Calculated properties

TiRhPdCu in Pmmm
functional: DFT (r2SCAN)
intrinsic resistivity at 300 K: 14.7 μΩ·cm

HfTiC2 in Pmmn
functional: DFT (r2SCAN)
intrinsic resistivity at 300 K: 15.6 μΩ·cm

HfCoCuAl in Pmm2
functional: DFT (PBEsol)
remark: doubtful
intrinsic resistivity at 300 K: 29.3 μΩ·cm

Ti4IrPt in P4/mmm
functional: DFT (PBEsol)
intrinsic resistivity at 300 K: 18.5 μΩ·cm

Au5Ag in P-6m2
functional: DFT (PBEsol)
intrinsic resistivity at 300 K: 3.1 μΩ·cm

CaGeN in P4/nmm
functional: DFT (r2SCAN)
intrinsic resistivity at 300 K: 21.8 μΩ·cm

TiW2Al2 in P4/mbm
functional: DFT (PBEsol)
intrinsic resistivity at 300 K: 51.3 μΩ·cm

Zr2AuAg in Pmm2
functional: DFT (PBEsol)
intrinsic resistivity at 300 K: 37.4 μΩ·cm

Ta2WMoN4 in Amm2
functional: DFT (PBEsol)
intrinsic resistivity at 300 K: 25.1 μΩ·cm

ordered Ti2Se0.5S0.5 in P-6m2
functional: DFT (PBEsol)
remark: doubtful
intrinsic resistivity at 300 K: 91.4 μΩ·cm

SrRhGe3 in I4mm
functional: DFT (PBEsol)
intrinsic resistivity at 300 K: 25.5 μΩ·cm

Mg2CuAu4 in I4/mmm
functional: DFT (PBEsol)
intrinsic resistivity at 300 K: 6.7 μΩ·cm